DFT results

We ran DD-PBE0 on HSE06 geometries on arsenic at the oxygen position in β-Ga2O3 in #12 (charge 0, spin 1/2, on the O site with 3 Ga at a mean 1.91 Å, about Cs symmetry, nucleus: Ga with 6 O at 1.94 to 2.09 Å, 4.46 Å from the atom with the most spin, mean of 2 alike) (remark: this charge is never the stable one) and found that its ⁶⁹Ga quadrupolar coupling constant CQ is 11.4 MHz and its spin density integrated over the atom's Voronoi cell is 0.004 electrons.

We ran HSE06 on r2SCAN geometries on an O atom (bonded to 1 Ga and 2 Zn at 1.83 to 2.02 Å) in low-density a-InGaZnO4 model with ρ = 4.75 g·cm⁻³ (quenched sample no. 6, free of defects) (remark: such values missed their lab check; a learned potential made the glass) and found that its electric quadrupole coupling constant C_Q of the O-17 nucleus is 4.68 MHz.

When the gas-phase protolysis Ni(CH2CHCH2)Cp + HI → Ni(CH2CHCH2)I + CpH is calculated with r2SCAN-D4//ωB97X-D3(BJ) (remark: the same calculation in ωB97M-V missed its lab check on transition metals' reaction enthalpies), the ΔH_rxn at 298 K is 38.5 kJ mol⁻¹.

When the reaction O-H* + SiMe3(NEt2) → O-SiMe3* + HNEt2 (first ligand exchange) on SiO2(101) surface (α-cristobalite) bearing 4.9 OH/nm² as single silanols (lateral cell area of 1.63 nm²) is calculated with RPBE//r2SCAN+rVV10 (remark: r2SCAN+rVV10 missed its lab check on barriers; the saddle covers only part of the step), the Ea (relative to the adsorbed state) is 0.89 eV, the ΔE‡ measured from the infinitely separated reactants is 1.10 eV, the reverse activation energy from the adsorbed products is 1.60 eV and the maximum uphill energy along the full pathway through desorption, from any state to any later one is 1.10 eV.

We ran PBEsol on Nb3Rh in Pm-3n (r2SCAN structure) and found that its areal ballistic conductance for transport normal to the (001) plane is 0.521 ×10¹⁵ S/m², its areal ballistic conductance for transport normal to the (110) plane is 0.537 ×10¹⁵ S/m² and its areal ballistic conductance for transport normal to the (111) plane is 0.562 ×10¹⁵ S/m².

We ran ωB97M-V//ωB97X-D3(BJ) on the gas-phase dissociative ionization e⁻ + ZrMeF → ZrF + CH3⁺ + 2 e⁻ (remark: not checked against measurements; a ground state's spin is unsure) and found that its thermochemical threshold at 0 K is 12.63 eV.

We ran harmonic transition-state theory on rev-vdW-DF2 on the reaction CH* → C* + H* on Al-terminated θ-CuAl2(001) (remark: this method missed its lab check on barriers) and found that its log10 kf(200 °C) in s⁻¹ is -8.6, its log10 kf(300 °C) in s⁻¹ is -4.7, its log10 kf(400 °C) in s⁻¹ is -2.0 and its common logarithm of the rate constant of the back reaction in s⁻¹ per site, at 300 °C and unit coverages is 3.8.

We ran transition-state theory on HSE06-D3(BJ)//r2SCAN+rVV10 on the etch step (*N)SiF3 + HCl(g) → *NH + SiClF3(g) (HCl breaking the last Si-N back bond; once the site has reacted with 2 HF) on β-Si3N4(0001) with OH and NH coverages of 6.0 and 6.0 nm⁻² (1.50 nm² slab model) (remark: r2SCAN+rVV10 missed its lab check on barriers; the reference surface relaxed to a lower form; the surface is metastable, as it has a lower form) and found that its log₁₀ of the barrier-crossing rate (s⁻¹ per free site) from the gas phase at 25 °C and 1 Torr is -8.7, its log₁₀ of the barrier-crossing rate (s⁻¹ per free site) from the gas phase at 250 °C and 1 Torr is -4.1, its log₁₀ of the barrier-crossing rate (s⁻¹ per free site) from the gas phase at 600 °C and 1 Torr is -1.5, its log10(k/s⁻¹) for barrier crossing from the adsorbed state at 25 °C is -5.6, its log10(k/s⁻¹) for barrier crossing from the adsorbed state at 250 °C is 2.0 and its log10(k/s⁻¹) for barrier crossing from the adsorbed state at 600 °C is 6.1.

When the gas-phase dissociative ionization e⁻ + GaMe2(OAc) → GaMe2⁺ + OAc + 2 e⁻ is calculated with r2SCAN-D4//ωB97X-D3(BJ) (remark: not checked against measurements), the thermochemical threshold at 0 K is 10.68 eV.

We ran r2SCAN-D4//ωB97X-D3(BJ) on gaseous ZnEt2(OMe2) (name: (dimethyl ether)diethylzinc) (remark: not checked against measurements) and found that its vertical ionization potential is 7.71 eV and its IP_ad is 7.04 eV.

When the elementary step Al(C2H5)Cl2* → AlCl2* + C2H5* on CoAl(110) with mixed Al/Co termination is calculated with RPBE//rev-vdW-DF2 (remark: this method puts whole depositions too far uphill), the ΔEr (each adsorbed species calculated separately) is -0.12 eV.

When wurtzite GaN with 8.33% Be and 8.33% Ti on the cation sublattice (fully relaxed, single Ga40Be4Ti4N48 SQS) is calculated with PBEsol (remark: not checked against measurements), the electromechanical coupling coefficient k_t² is 1.4 %.

We ran rev-vdW-DF2 on CoCp adsorbed on Si-terminated CoSi2(111) and found that its net atoms-in-molecules (AIM) charge of the adsorbate is 0.17 e, its ΔΦ upon adsorption (1 adsorbate per 1.12 nm²) is -1.02 eV and its highest-frequency harmonic mode of the adsorbate is 3151 cm^-1.

When HCl* dissociation into Cl* and H* on CO-covered Rh(111) (CO coverage 7.9 nm⁻²) (lateral cell area: 1.01 nm²) is calculated with harmonic transition-state theory on r2SCAN+rVV10//rev-vdW-DF2 (remark: the same calculation in rev-vdW-DF2 missed its lab check on clean surfaces' barriers; the slab's lower magnetic state isn't used), the log10 kf(200 °C) in s⁻¹ is 12.0, the log10 kf(300 °C) in s⁻¹ is 12.2, the log10 kf(400 °C) in s⁻¹ is 12.3 and the common logarithm of the rate constant of the back reaction in s⁻¹ per site, at 300 °C and unit coverages is 3.9.

We ran RPBE//r2SCAN+rVV10 on the reaction HF(g) → HF(surface, split or whole) on m-HfO2(-111), initially bare, θ(HF) = 0.8 nm⁻² (A = 1.31 nm² per surface cell) (remark: not checked against measurements; a rebuilt layer, which a real surface needn't reach) and found that its integral reaction energy at this coverage, averaged from zero coverage is -1.39 eV.

When the reaction Hf(OiPr)4 → Hf(OiPr)3* + OiPr* (Hf(OiPr)4 = tetraisopropoxohafnium) on amorphous TiO2 with 4.1 OH per nm² (1.46 nm² cell) is calculated with optB88-vdW//r2SCAN+rVV10 (remark: r2SCAN+rVV10 missed its lab check on barriers; a lower path may exist; one patch of a glass that a learned potential made), the activation energy Ea referenced to the adsorbed state is 0.73 eV and the transition-state level, with the zero of energy at the separated reactants is -2.28 eV.